formula; system; method; remark; isotropic ²⁵Mg hyperfine coupling a [MHz]; axial ²⁵Mg hyperfine coupling b (A∥ = a + 2b) [MHz]
theta-Al2O3; Mg_Al–Mg_Al complex, charge +1, spin 3/2, on the Al site with 4 O at a mean 1.77 Å and the Al site with 6 O at a mean 1.93 Å, about C1 symmetry, nucleus: Mg with 6 O at 1.96 to 2.12 Å, part of the defect, 2.06 Å from the atom with the most spin; DD-PBE0 on HSE06 geometries; the isotropic part lacks core polarization; 0.73; -0.11